Calculated properties

- Al(N(CH3)2)3F* → Al(N(CH3)2)2F* + N(CH3)2* on the Al-terminated Al3Ta(110) surface: r2SCAN+rVV10//rev-vdW-DF2 (remark: the same calculation in rev-vdW-DF2 missed its lab check; the barrier may be too low, as DFT didn't follow the whole path) activation energy from the adsorbed reactant 0.28 eV
- RhSi(011) surface reaction cyclo[CH(SiCl)CHCHCHCH]* → cyclo[CH(Si)CHCHCHCH]* + Cl* (MnP-type phase, silicon termination, unit cell with b < a < c): r2SCAN+rVV10//rev-vdW-DF2 (remark: the same calculation in rev-vdW-DF2 missed its lab check) activation energy from the adsorbed reactant 0.32 eV
- elementary step NHNH* + * → NHN* + H* on Ru(0001): r2SCAN+rVV10//rev-vdW-DF2 (remark: the same calculation in rev-vdW-DF2 missed its lab check) activation energy from the adsorbed reactant 1.08 eV, ETS − E(gas-phase reactant) -1.79 eV
- the reaction CCHNC* → CHC* + CN* on Co/Si-terminated CoSi(100): rev-vdW-DF2 (remark: this method missed its lab check) activation energy from the adsorbed reactant 0.99 eV
- Al(acac)(CH3)* → Al(CH3)* + acac* on the Al/Co-terminated CoAl(110) surface, acac: acetylacetonate: optB88-vdW//rev-vdW-DF2 (remark: the same calculation in rev-vdW-DF2 missed its lab check; the program warned about an electronic state; the saddle has no imaginary mode on a rigid slab; DFT didn't follow the whole path) activation energy from the adsorbed reactant 0.91 eV
- elementary step CH3CHOH* + * → CH3CHO* + H* on W(110): optB88-vdW//rev-vdW-DF2 (remark: the same calculation in rev-vdW-DF2 missed its lab check) activation energy from the adsorbed reactant 0.62 eV
- step with initial state cyclo[CCCHCHCH]* and final state CCHCHCHC* on Mo (110): r2SCAN+rVV10//rev-vdW-DF2 (remark: the same calculation in rev-vdW-DF2 missed its lab check) activation energy from the adsorbed reactant 0.81 eV
- SiI2CH2CHCH2* → CH2CHCH2* + SiI2* reaction on silicon-terminated PtSi(011) (axes b < a < c): r2SCAN+rVV10//rev-vdW-DF2 (remark: the same calculation in rev-vdW-DF2 missed its lab check; a lower path, on which other bonds change too, may exist) activation energy from the adsorbed reactant 1.51 eV
- the reaction cyclo[C(CHCH3)CHCHCHCH]* → cyclo[C(CHCH2)CHCHCHCH]* + H* on Ru/Si-terminated CsCl-type RuSi(110): r2SCAN+rVV10//rev-vdW-DF2 (remark: the same calculation in rev-vdW-DF2 missed its lab check) activation energy from the adsorbed reactant 0.86 eV, ETS − E(gas-phase reactant) -0.99 eV
- elementary step HN(CH3)2* + * → CH3NHCH2* + H* on Ni(111): optB88-vdW//rev-vdW-DF2 (remark: the same calculation in rev-vdW-DF2 missed its lab check) activation energy from the adsorbed reactant 0.94 eV, ETS − E(gas-phase reactant) -0.31 eV
- *CHOH → *COH + *H on RuAl(100) (Al-terminated): RPBE//rev-vdW-DF2 activation energy from the adsorbed reactant 1.10 eV
- decomposition of chemisorbed or physisorbed CHOH to surface-bound HCO and H on Al/Rh-terminated RhAl(110): RPBE//rev-vdW-DF2 activation energy from the adsorbed reactant 0.39 eV
- reaction cyclo[CCCCHCH]* → CCHCHCC* on Sc/Si-terminated ScSi(010) (axes c < a < b): rev-vdW-DF2 (remark: this method missed its lab check) activation energy from the adsorbed reactant 1.04 eV
- surface reaction Al(C2H5)3Br* → Al(C2H5)3* + Br* on the Al-terminated γ-TiAl(110) surface: optB88-vdW//rev-vdW-DF2 (remark: the same calculation in rev-vdW-DF2 missed its lab check) activation energy from the adsorbed reactant 0.43 eV
- reaction CCCHCHCC* → CHCHCC* + C2* on Si/Ti-terminated C54-TiSi2(131) (axes a < b < c): rev-vdW-DF2 (remark: this method missed its lab check; the saddle has no imaginary mode on a rigid slab; a much lower path may exist; the saddle is mainly another motion than the bond's breaking) activation energy from the adsorbed reactant 1.74 eV
- Mo(NH3)Cl* dissociation to Mo(NH3)* and Cl* on the Mo/N termination of β-Mo2N(001): r2SCAN+rVV10//rev-vdW-DF2 (remark: the same calculation in rev-vdW-DF2 missed its lab check; the top lies below the separated reactants or products) activation energy from the adsorbed reactant 0.27 eV
- Al–acac bond cleavage (Al(acac)* → Al* + acac*) on the Rh(111) facet, acac: acetylacetonate: optB88-vdW//rev-vdW-DF2 (remark: the same calculation in rev-vdW-DF2 missed its lab check) activation energy from the adsorbed reactant 1.78 eV
- the reaction HCOOH* → HCOO* + H* on Ir(111): RPBE//rev-vdW-DF2 activation energy from the adsorbed reactant 0.43 eV, ETS − E(gas-phase reactant) 0.37 eV
- the reaction Al(N(CH3)2)Cl2* → Al(N(CH3)2)Cl* + Cl* on Al-terminated θ-CuAl2(001): rev-vdW-DF2 (remark: this method missed its lab check) activation energy from the adsorbed reactant 0.31 eV, ETS − E(gas-phase reactant) -1.97 eV
- dissociation of adsorbed Si2Cl6 into 2 adsorbed SiCl3 on the Si-terminated Mo3Si(110) surface: r2SCAN+rVV10//rev-vdW-DF2 (remark: the same calculation in rev-vdW-DF2 missed its lab check; only an estimate, as no saddle converged) activation energy from the adsorbed reactant 0.56 eV, ETS − E(gas-phase reactant) -0.15 eV
- on-surface decomposition Al(N(CH3)3)* → Al* + N(CH3)3* over Al/Ni-terminated NiAl(110): r2SCAN+rVV10//rev-vdW-DF2 (remark: the same calculation in rev-vdW-DF2 missed its lab check) activation energy from the adsorbed reactant 1.28 eV
- CNH(ads) → NH(ads) + C(ads) on Si-terminated NiSi2(111): rev-vdW-DF2 (remark: this method missed its lab check; the surface itself rearranges) activation energy from the adsorbed reactant 1.72 eV
- CHCHCCHCHC* → CCHCHC* + C2H2* on Co(0001): RPBE//rev-vdW-DF2 activation energy from the adsorbed reactant 0.87 eV
- cleavage of adsorbed SiCl3OCH(CH2N(CH3)2)(CH3) into surface-bound 1-dimethylamino-2-propoxide and SiCl3 fragments on Ni/Si-terminated NiSi(111), dmap: 1-dimethylamino-2-propoxide: optB88-vdW//rev-vdW-DF2 (remark: the same calculation in rev-vdW-DF2 missed its lab check; it probably has a faster way to split; only an estimate, as no saddle converged) activation energy from the adsorbed reactant 1.14 eV, ETS − E(gas-phase reactant) -0.47 eV
- elementary step AlH2(N(CH3)3)* → AlH(N(CH3)3)* + H* over the Al/Ir-terminated IrAl(110) slab: r2SCAN+rVV10//rev-vdW-DF2 (remark: the same calculation in rev-vdW-DF2 missed its lab check; a bond is so stretched that an adsorbate may be little more than its pieces) activation energy from the adsorbed reactant 0.22 eV
- the reaction SiBr2N(CH3)2* → N(CH3)2* + SiBr2* on Si-terminated TiSi(210) (axes b < c < a): r2SCAN+rVV10//rev-vdW-DF2 (remark: the same calculation in rev-vdW-DF2 missed its lab check) activation energy from the adsorbed reactant 0.88 eV
- hydrogen transfer from adsorbed CHC to the Si-terminated (10-11) surface of hexagonal MoSi2 to form adsorbed C2: rev-vdW-DF2 (remark: this method missed its lab check; the barrier may be too low, as DFT didn't follow the whole path) activation energy from the adsorbed reactant 1.75 eV
- the reaction CHNH2* → CHNH* + H* on Co/Si-terminated CoSi2(110): RPBE//rev-vdW-DF2 activation energy from the adsorbed reactant 1.05 eV
- the reaction Ti(NH2)Cl2* → Ti(NH2)Cl* + Cl* on N/Ti-terminated TiN(100): rev-vdW-DF2 (remark: this method missed its lab check) activation energy from the adsorbed reactant 0.87 eV
- reaction Ta(cyclo[CCHCHCHCH])(Cp)* → Ta(Cp)* + cyclo[CCHCHCHCH]* on Si-terminated TaSi2(10-12): RPBE//rev-vdW-DF2 activation energy from the adsorbed reactant 0.73 eV